AlPO₄ (space group I4̄); DFT (PBEsol); elastic stiffness coefficient c33: 60.50 GPa; elastic stiffness coefficient c44: 16.26 GPa; Poisson's ratio from the Hill-averaged bulk and shear moduli: 0.099; isotropic aggregate VP: 4.737 km/s; transverse wave speed cT in a polycrystalline solid: 3.159 km/s; Debye temperature from elastic wave velocities: 411.0 K [measured: AlPO4 (α-quartz type, P3121): Poisson's ratio = 0.09 (298 K, Hill average from single-crystal constants, ultrasonic pulse), longitudinal speed of sound = 5.29 km/s (298 K, Hill average from single-crystal constants, ultrasonic pulse), transverse speed of sound = 3.55 km/s (298 K, Hill average from single-crystal constants, ultrasonic pulse), Debye temperature = 492.5 K (298 K, from elastic constants, ultrasonic pulse)]
GaIn₂As₃ (space group P3m1), with the lattice vectors of In₂GaP₃; DFT (r2SCAN); elastic stiffness coefficient c33: 165.1 GPa; elastic stiffness coefficient c44: 27.19 GPa; Poisson's ratio from the Hill-averaged bulk and shear moduli: 0.348; isotropic aggregate VP: 4.799 km/s; transverse wave speed cT in a polycrystalline solid: 2.315 km/s; Debye temperature from elastic wave velocities: 268.9 K